Calculated properties

Task: estimate the HSE06 result for NiPdIn4 (P4/mmm) (remark: doubtful: it includes the strain energy of another functional's geometry).
Answer: heat of formation -0.37 eV/atom

Task: estimate the PBEsol result for Mg4ZnO5 (I4/m, no. 87) ((100) in-plane biaxial strain of +1.5%).
Answer: lowest zone-centre optic mode frequency (negative when imaginary) 177.3 cm-1, mean phonon thermal conductivity κ_ph at a temperature of 300 K 14.02 W/(m K), κ_ph(300 K) perpendicular to the c axis 14.20 W/(m K), κ_ph ∥ c at room temperature 13.68 W/(m K) and directionally averaged lattice thermal conductivity at room temperature without isotope scattering 14.36 W/(m K)

Task: estimate the r2SCAN result for Rh2CuAl (P4/mmm, no. 123).
Answer: density 9.519 g/cm³, average nearest-neighbour interatomic distance 2.561 Å, cell parameter a 4.178 Å, c 2.961 Å and average distance from the Rh site to its 12 nearest neighbors 2.692 Å

Q: What does PBEsol give for SrMgAu2Ga2 (P-3m1, no. 164)?
A: The volume is 20.9 Å3/atom.

Q: What does PET-OMat-S (machine-learned potential) give for YAsV2O8 (I-4m2, no. 119)?
A: The lowest zone-centre optic mode frequency (negative when imaginary) is -218.9 cm-1.

Q: What does SevenNet-0 (machine-learned potential) give for InAl3P2As2 (R3m, no. 160) ((0001) in-plane biaxial strain of +1%)?
A: The strain-induced change in total energy is 1.969 meV/atom and the average of the two in-plane principal stresses (tension taken as positive) is 1.326 GPa.

Task: estimate the PBEsol result for Gd2AsN (P4/mmm).
Answer: lowest zone-centre optic mode frequency (negative when imaginary) -175.0 cm-1

Task: estimate the PBEsol result for BaPtO3 (barium platinate) (Cmcm, no. 63).
Answer: highest zone-center phonon frequency of the computed cell 573.5 cm-1

Q: What does r2SCAN give for NbAl5 (R-3c)?
A: The heat of formation is -0.27 eV/atom.

Q: What does PBEsol give for MgZn4S5 (I-4m2, no. 119) (remark: without LO-TO splitting)?
A: The maximum zone-center phonon frequency (no LO-TO splitting) is 405 cm-1.

Task: estimate the LDA result for SrNiAuCd (R3m, no. 160).
Answer: near-Fermi-level density of states (DOS, window half-width ≈ 0.2 eV) 0.492 states/eV per atom and mean carrier speed at the Fermi energy 5.326 10⁵ m/s

Task: estimate the PBEsol result for In2Al2N3As (Cmm2, no. 35) (P = 1.5 GPa) (remark: without LO-TO splitting).
Answer: maximum zone-center phonon frequency (no LO-TO splitting) 617 cm-1

Q: What does BLYP give for KRbSiF2Cl4 (Cm, no. 8) (remark: doubtful: it includes the strain energy of another functional's geometry)?
A: The heat of formation is -2.04 eV/atom.

Task: estimate the LDA result for Ba2NiLi (R3m, no. 160).
Answer: near-Fermi-level density of states (DOS, window half-width ≈ 0.2 eV) 1.009 states/eV per atom and mean carrier speed at the Fermi energy 2.412 10⁵ m/s

Task: estimate the SevenNet-l3i5+D3(BJ) (machine-learned potential) result for LiRuF6 (P312, no. 149) ((0001) in-plane biaxial strain of +1.2%) (remark: without LO-TO splitting).
Answer: maximum zone-center phonon frequency (no LO-TO splitting) 618 cm-1

Task: estimate the HSE06 result for SiGe7 (I-42m, no. 121).
Answer: computed direct band gap 1.116 eV

Task: estimate the PBEsol+DMFT result for Cr3PtN (Pm-3m) (remark: not the ground state).
Answer: largest long-lived d-shell local moment in the paramagnetic state 0.917 Bohr magnetons, maximum instantaneous local moment of a d shell 2.243 Bohr magnetons and quasiparticle mass enhancement 1.946

Q: What does r2SCAN give for beta-copper aluminum oxide?
A: The heat of formation is -2.09 eV/atom.

Task: estimate the LDA result for Y4InAl (P-6m2, no. 187).
Answer: heat of formation -0.38 eV/atom

Task: estimate the r2SCAN result for Mo3Si2 (P4/mbm).
Answer: heat of formation -0.26 eV/atom

Task: estimate the PET-OMat-S (machine-learned potential) result for PbHgSSe (P3m1, no. 156).
Answer: bulk modulus K 40 GPa

Q: What does r2SCAN give for AgAl3 (Cmcm, no. 63)?
A: The cell parameter a is 8.011 Å, the lattice constant b is 8.018 Å, the c is 4.081 Å, the density is 4.785 g/cm³ and the average nearest-neighbour interatomic distance is 2.798 Å.

Q: What does PBEsol give for MoVSi2 (P2/m, no. 10)?
A: The heat of formation is -0.26 eV/atom.

Task: estimate the HSEsol result for LaAgSeS (P3m1, no. 156).
Answer: computed band gap E_g 2.72 eV